Y3NiZn2Al3 in P-62m, #189 / r²SCAN / stiffness matrix element C11: 141 GPa / stiffness matrix element C12: 40.2 GPa / stiffness matrix element C13: 70.8 GPa / stiffness matrix element C33: 119 GPa / stiffness matrix element C44: 80.1 GPa
Sc2Hf3N4 in P-3m1, #164 / r²SCAN / plasma energy: 2.97 eV / rms band velocity at the Fermi level: 3.56 ×10⁵ m/s / electrical resistivity times electron MFP: 21.2 ×10⁻¹⁶ Ω m² / min. plasma freq.: 2.96 eV / ωp,max: 2.97 eV / ρλ along the most favorable axis: 21.1 ×10⁻¹⁶ Ω m²
NiRu2Ir3 in P21/m, #11 / r²SCAN / atomic volume: 13.4 Å³/atom
Sc3IrGa2 in P4/mmm, #123 / r²SCAN / perceptual lightness L*: 80 / CIELAB a*: 0.00 / CIELAB b*: 3 / CIE 1976 a,b chroma: 3
YAgSn2 in P4/mmm, #123 / r²SCAN / plasma energy: 5.65 eV / rms band velocity at the Fermi level: 8.26 ×10⁵ m/s / electrical resistivity times electron MFP: 13.6 ×10⁻¹⁶ Ω m² / min. plasma freq.: 5.42 eV / ωp,max: 6.10 eV / ρλ along the most favorable axis: 11.7 ×10⁻¹⁶ Ω m²
Li2Mg6Pd in P-3m1, #164 / r²SCAN / g(EF): 0.32 per eV per atom
Zr3Ir2PdZn2Al in Amm2 / r²SCAN / Zn quadrupolar coupling constant CQ (absolute value): 7.93 MHz / maximum zinc nuclear quadrupole resonance (NQR) frequency: 2.31 MHz / principal EFG component Vzz at the Al site: 0.92 ×10²¹ V/m² / Al-site field-gradient asymmetry parameter: 0.40 / Al quadrupolar coupling constant CQ (absolute value): 3.28 MHz / maximum aluminum nuclear quadrupole resonance (NQR) frequency: 0.955 MHz
Rb2Te2Se3 in C2/m, #12 / r2SCAN+rVV10 / reflectance dip wavelength: 390 nm / R_min at the reflectivity dip: 15 %
ScCuAgGa in F-43m / r²SCAN / 400–700 nm absorption cross section per volume of a sphere in water in the small-particle limit: 17 μm²/μm³ / 700–1350 nm absorption cross section per volume of a sphere in water in the small-particle limit: 5.9 μm²/μm³
Li2IrAgH6 in P-3m1, #164 / r²SCAN / E_f: -0.32 eV/atom
Al2CTe in I-42d, #122 / r²SCAN / average Bader charge of Al: 2.21 e / average Bader charge of C: -2.93 e / average Bader charge of Te: -1.49 e
CuPd3Se6 in R3, #146 / r²SCAN / stiffness matrix element C15: 5.6 GPa
SrPt3Ge in Cmcm / r²SCAN / bulk modulus: 135 GPa
Ba4SbAs2 in I-42d, #122 / r2SCAN+rVV10 / imaginary dielectric function ε2 (interband only) at 0.5 eV: 18 / imaginary dielectric function ε2 (interband only) at 0.75 eV: 11 / imaginary dielectric function ε2 (interband only) at 1 eV: 4.1 / imaginary dielectric function ε2 (interband only) at 1.25 eV: 1.1 / imaginary dielectric function ε2 (interband only) at 1.5 eV: 0.70 / imaginary dielectric function ε2 (interband only) at 2 eV: 2.2
U4Ru7As6 in Im-3m, #229 / r²SCAN (remark: metallic, and in good metals electrons carry most of the heat) / B/G ratio: 1.93 / speed of sound (longitudinal): 4.97 km s⁻¹ / speed of sound (transverse waves): 2.75 km s⁻¹ / mean sound speed: 3.06 km s⁻¹ / Debye temp.: 354 K / minimum lattice thermal conductivity: 0.88 W/m·K
Y3Ir2Ge4 in C2/m / r²SCAN / yttrium 4d density of states at the Fermi energy per eV per yttrium atom: 0.23 / iridium 5d density of states at the Fermi energy per eV per iridium atom: 0.31 / germanium 4s density of states at the Fermi energy per eV per germanium atom: 0.014 / germanium 4p density of states at the Fermi energy per eV per germanium atom: 0.18
MoPt in P4/mmm, #123 / r²SCAN / magnitude of ms(Mo) with SOC: 0.53 μB
La2NiPdC in P4/mmm, #123 / r²SCAN / imaginary dielectric function ε2 (interband only) at 3 eV: 9.1 / imaginary dielectric function ε2 (interband only) at 5 eV: 7.3
TiSnGeO6 in P-31c, #163 / r²SCAN / stiffness matrix element C11: 400 GPa / stiffness matrix element C12: 164 GPa / stiffness matrix element C13: 151 GPa / stiffness matrix element C33: 306 GPa / stiffness matrix element C44: 126 GPa / stiffness matrix element C15: 10.4 GPa
La4CO2S in P2/m / r²SCAN / width of the energy range where the principal components of Re ε differ in sign: 0.00 eV / absorptive part ε2 of the interband dielectric function averaged from 800 to 2500 nm: 5.5
LaYGa6 in P-6m2, #187 / r²SCAN / width of the energy range where the principal components of Re ε differ in sign: 0.00 eV / absorptive part ε2 of the interband dielectric function averaged from 800 to 2500 nm: 41
Ni2PtSe6 in C2/m, #12 / r2SCAN+rVV10 / atomic volume: 19.0 Å³/atom
Mn2P3O10 in P-1, #2 / r2SCAN+U / normalized volume derivative of the magnetic moment, (V/M)(dM/dV): 0.03 / bulk modulus: 35.6 GPa
BiMoF6 in R-3, #148 / r2SCAN+U / stiffness matrix element C15: -3.9 GPa